Computed values

Within r2SCAN, Bi2MgZrO6 (R3) is found to have a one-dimensional rms displacement of Bi atoms at 298 K of 0.091 Å, a one-dimensional rms displacement of Mg atoms at 298 K of 0.084 Å, a one-dimensional rms displacement of Zr atoms at 298 K of 0.079 Å and a one-dimensional rms displacement of O atoms at 298 K of 0.097 Å. Within r2SCAN+rVV10, Cd2Sn2SbP3 (C2) is found to have a one-dimensional rms displacement of Cd atoms at 298 K of 0.130 Å, a one-dimensional rms displacement of Sn atoms at 298 K of 0.104 Å, a one-dimensional rms displacement of Sb atoms at 298 K of 0.110 Å and a one-dimensional rms displacement of P atoms at 298 K of 0.107 Å. Within r2SCAN, GaAlO3 (Pna21) is found to have a one-dimensional rms displacement of Ga atoms at 298 K of 0.063 Å, a one-dimensional rms displacement of Al atoms at 298 K of 0.060 Å and a one-dimensional rms displacement of O atoms at 298 K of 0.069 Å. Within r2SCAN, Rh2S3 (Pbcn) is found to have a one-dimensional rms displacement of Rh atoms at 298 K of 0.056 Å and a one-dimensional rms displacement of S atoms at 298 K of 0.062 Å. Within r2SCAN+rVV10, lithium tellurite (Li2TeO3) (#15) is found to have a one-dimensional rms displacement of Li atoms at 298 K of 0.121 Å, a one-dimensional rms displacement of Te atoms at 298 K of 0.092 Å and a one-dimensional rms displacement of O atoms at 298 K of 0.112 Å. Within r2SCAN, B1 indium phosphide is found to have a one-dimensional rms displacement of In atoms at 298 K of 0.096 Å and a one-dimensional rms displacement of P atoms at 298 K of 0.108 Å. Within r2SCAN, intermetallic YbGa4 (#12) is found to have a one-dimensional rms displacement of Yb atoms at 298 K of 0.132 Å and a one-dimensional rms displacement of Ga atoms at 298 K of 0.118 Å. Within r2SCAN+U, CrF2 (P21/c) is found to have a one-dimensional rms displacement of Cr atoms at 298 K of 0.099 Å and a one-dimensional rms displacement of F atoms at 298 K of 0.130 Å. Within r2SCAN+U, the cesium potassium molybdenum fluoride Cs2KMoF6 (#225) is found to have a one-dimensional rms displacement of Cs atoms at 298 K of 0.146 Å, a one-dimensional rms displacement of K atoms at 298 K of 0.109 Å, a one-dimensional rms displacement of Mo atoms at 298 K of 0.094 Å and a one-dimensional rms displacement of F atoms at 298 K of 0.183 Å. Within r2SCAN, the hafnium zirconium nitride Hf2ZrN2 (#166) is found to have a one-dimensional rms displacement of Hf atoms at 298 K of 0.053 Å, a one-dimensional rms displacement of Zr atoms at 298 K of 0.052 Å and a one-dimensional rms displacement of N atoms at 298 K of 0.062 Å. the sodium manganese oxide Na4Mn2O5 (#70) was studied in r2SCAN+U, where its one-dimensional rms displacement of Na atoms at 298 K equals 0.095 Å, its one-dimensional rms displacement of Mn atoms at 298 K equals 0.065 Å and its one-dimensional rms displacement of O atoms at 298 K equals 0.081 Å. Ta2Ba2TeO10 (#61) was studied in r2SCAN, where its one-dimensional rms displacement of Ba atoms at 298 K equals 0.094 Å, its one-dimensional rms displacement of Ta atoms at 298 K equals 0.065 Å, its one-dimensional rms displacement of Te atoms at 298 K equals 0.063 Å and its one-dimensional rms displacement of O atoms at 298 K equals 0.090 Å. Within r2SCAN+rVV10, barium triflate (BaC2S2O6F6) (#15) is found to have a one-dimensional rms displacement of Ba atoms at 298 K of 0.142 Å, a one-dimensional rms displacement of C atoms at 298 K of 0.185 Å, a one-dimensional rms displacement of S atoms at 298 K of 0.135 Å, a one-dimensional rms displacement of O atoms at 298 K of 0.162 Å and a one-dimensional rms displacement of F atoms at 298 K of 0.246 Å. RhZn (Pm-3m) was studied in r2SCAN, where its one-dimensional rms displacement of Rh atoms at 298 K equals 0.073 Å and its one-dimensional rms displacement of Zn atoms at 298 K equals 0.076 Å. Cu2ZrIn (Fm-3m) was studied in r2SCAN, where its one-dimensional rms displacement of Cu atoms at 298 K equals 0.100 Å, its one-dimensional rms displacement of Zr atoms at 298 K equals 0.075 Å and its one-dimensional rms displacement of In atoms at 298 K equals 0.077 Å. the zinc manganese aluminum sulfide ZnMnAlS4 (#74) was studied in r2SCAN, where its one-dimensional rms displacement of Zn atoms at 298 K equals 0.097 Å, its one-dimensional rms displacement of Mn atoms at 298 K equals 0.088 Å, its one-dimensional rms displacement of Al atoms at 298 K equals 0.094 Å and its one-dimensional rms displacement of S atoms at 298 K equals 0.090 Å. Sr4TeS3 (#166) was studied in r2SCAN+rVV10, where its one-dimensional rms displacement of Sr atoms at 298 K equals 0.093 Å, its one-dimensional rms displacement of Te atoms at 298 K equals 0.094 Å and its one-dimensional rms displacement of S atoms at 298 K equals 0.094 Å. BaSr2O3 (P-3m1) was studied in r2SCAN, where its one-dimensional rms displacement of Ba atoms at 298 K equals 0.089 Å, its one-dimensional rms displacement of Sr atoms at 298 K equals 0.081 Å and its one-dimensional rms displacement of O atoms at 298 K equals 0.096 Å. the magnesium gallium oxide MgGa4O7 (#15) was studied in r2SCAN, where its one-dimensional rms displacement of Mg atoms at 298 K equals 0.079 Å, its one-dimensional rms displacement of Ga atoms at 298 K equals 0.075 Å and its one-dimensional rms displacement of O atoms at 298 K equals 0.090 Å. Ba2NiFe10Sn2O22 (P-3m1) was studied in r2SCAN+U, where its one-dimensional rms displacement of Ba atoms at 298 K equals 0.089 Å, its one-dimensional rms displacement of Ni atoms at 298 K equals 0.065 Å, its one-dimensional rms displacement of Fe atoms at 298 K equals 0.066 Å, its one-dimensional rms displacement of Sn atoms at 298 K equals 0.058 Å and its one-dimensional rms displacement of O atoms at 298 K equals 0.078 Å. the magnesium cadmium zinc oxide Mg14CdZnO16 (#123) was studied in r2SCAN, where its one-dimensional rms displacement of Mg atoms at 298 K equals 0.066 Å, its one-dimensional rms displacement of Cd atoms at 298 K equals 0.059 Å, its one-dimensional rms displacement of Zn atoms at 298 K equals 0.068 Å and its one-dimensional rms displacement of O atoms at 298 K equals 0.066 Å. Fe2Cu2Sr3O5Se2 (#139) was studied in r2SCAN, where its one-dimensional rms displacement of Sr atoms at 298 K equals 0.093 Å, its one-dimensional rms displacement of Cu atoms at 298 K equals 0.137 Å, its one-dimensional rms displacement of Fe atoms at 298 K equals 0.072 Å, its one-dimensional rms displacement of O atoms at 298 K equals 0.098 Å and its one-dimensional rms displacement of Se atoms at 298 K equals 0.092 Å. Within r2SCAN, Al2CaSiO6 (#9) is found to have a one-dimensional rms displacement of Ca atoms at 298 K of 0.073 Å, a one-dimensional rms displacement of Al atoms at 298 K of 0.061 Å, a one-dimensional rms displacement of Si atoms at 298 K of 0.057 Å and a one-dimensional rms displacement of O atoms at 298 K of 0.072 Å. the yttrium platinum nitride Y2PtN2 (#139) was studied in r2SCAN, where its one-dimensional rms displacement of Y atoms at 298 K equals 0.061 Å, its one-dimensional rms displacement of Pt atoms at 298 K equals 0.073 Å and its one-dimensional rms displacement of N atoms at 298 K equals 0.069 Å.